## CuAu2Te4 [C2/m], neutral B_{i}, supercell size: 28 atoms, reference: pure elements
PBEsol results
E_form: 2.25 eV

## V3W3N4 [P4mm], neutral Va_{W} (site 3 of 3), supercell size: 40 atoms, reference: pure elements
SevenNet-0 (machine-learned potential) results
E_form: 0.25 eV

## Ni3Au3InSn5 [P3m1], neutral v_{Ni} (site 2 of 3), supercell size: 36 atoms, reference: pure elements
r2SCAN results
E_form: 0.66 eV

## Zr2InSn [P4/mmm], neutral v_{Sn}, supercell size: 32 atoms, reference: pure elements
HSE06 results
remark: doubtful: it includes the strain energy of another functional's geometry
E_form: 2.64 eV

## Au12CuIn3 [Amm2], neutral In_{Au} (site 3 of 7), supercell size: 32 atoms, reference: pure elements
PBEsol results
E_form: -0.25 eV

## Pb2Ti4O9F2 [C2/m], neutral v_{O} (site 3 of 5), supercell size: 34 atoms, reference: pure elements
HSE06 results
remark: doubtful: it includes the strain energy of another functional's geometry
E_form: 5.73 eV

## Ta6CoSn2 [P31m], neutral Ta_{Sn}, supercell size: 27 atoms, reference: pure elements
r2SCAN results
E_form: 1.21 eV

## In4Ga2AlP7 [R3m], neutral v_{In} (site 4 of 4), supercell size: 42 atoms, reference: pure elements
r2SCAN results
E_form: 4.34 eV

## Sr2Ti2O5 [P4/mmm], neutral v_{O} (site 1 of 2), supercell size: 36 atoms, reference: pure elements
SevenNet-0 (machine-learned potential) results
E_form: 5.15 eV

## SrPdZnGa2 [I-4m2], neutral v_{Pd}, supercell size: 25 atoms, reference: pure elements
r2SCAN results
E_form: 1.52 eV

## ordered In0.375Ga0.25Al0.375P [Pm], neutral P_{i}, supercell size: 32 atoms, reference: pure elements
LDA results
remark: doubtful: it includes the strain energy of another functional's geometry
E_form: 2.68 eV

## Ga7P3AsSb3 [Cm], neutral O_{i}, supercell size: 42 atoms, reference: pure elements
LDA results
remark: doubtful: it includes the strain energy of another functional's geometry
E_form: -2.44 eV

## K2PbCr2O8 [R-3m], neutral v_{Cr}, supercell size: 26 atoms, reference: pure elements
r2SCAN+rVV10 results
E_form: 11.16 eV

## Sc2Ni3Sn2 [R3m], neutral v_{Ni} (11-fold site), supercell size: 28 atoms, reference: pure elements
r2SCAN results
E_form: 0.64 eV

## ScAuO3 [Cmmm], neutral Li_{i}, supercell size: 30 atoms, reference: pure elements
AM05 results
remark: doubtful: it includes the strain energy of another functional's geometry
E_form: -2.04 eV

## Sc3Pd12Sb [P4/mmm], neutral v_{Sc} (site 2 of 2), supercell size: 32 atoms, reference: pure elements
PET-MAD-S 1.6 (machine-learned potential) results
E_form: 4.49 eV

## Mg3HfPd4 [P4/mmm], neutral v_{Hf}, supercell size: 32 atoms, reference: pure elements
PBEsol results
E_form: 2.17 eV

## Nb3Mo2 [I4/mmm], neutral v_{Mo}, Mo-rich limit, 25-atom supercell
r2SCAN results
E_form: 3.02 eV

## Ba3ScFe2O9 [P-3m1], neutral v_{Fe}, supercell size: 30 atoms, reference: pure elements
PBEsol results
E_form: 7.58 eV

## V4Mo5 [C2/m], neutral Va_{Mo} (site 2 of 3), V-rich limit, 36-atom supercell
r2SCAN results
E_form: 3.68 eV

## Sn2Te3 [R-3m], neutral B_{i}, Sn-rich limit, 35-atom supercell
HSE06 results
remark: doubtful: it includes the strain energy of another functional's geometry
E_form: 1.36 eV

## ordered Zr0.6Ti0.4N [I4/mmm], neutral v_{Zr} (site 1 of 2), supercell size: 50 atoms, reference: pure elements
HSE06 results
remark: doubtful: it includes the strain energy of another functional's geometry
E_form: 2.89 eV

## ordered GaP0.75As0.25 [Pm], neutral v_{P} (site 2 of 6), supercell size: 32 atoms, reference: pure elements
r2SCAN results
E_form: 3.48 eV

## LaRh2P2 [P3221], neutral La_{Rh} (site 2 of 2), supercell size: 30 atoms, reference: pure elements
HSE06 results
remark: doubtful: it includes the strain energy of another functional's geometry
E_form: 3.00 eV